Ag1 Cu2 Ni1 [I4/mmm]
functional: PBEsol
formation energy from the elements: 0.13 eV atom⁻¹

Ge1 Pd1 Pt1 Si1 [Pmn21], 2 + 2 superlattice
functional: PET-OMAD-S (machine-learned potential)
formation energy from the elements: -0.60 eV atom⁻¹

Al1 B2 N4 Sc1 [P3m1], 3 + 3 superlattice
functional: PBE
remark: doubtful: it includes the strain energy of another functional's geometry
formation energy from the elements: -0.98 eV atom⁻¹

Ag1 Cu1 In5 Sn1 [P4mm], 1 + 1 superlattice
functional: PBEsol
formation energy from the elements: 0.02 eV atom⁻¹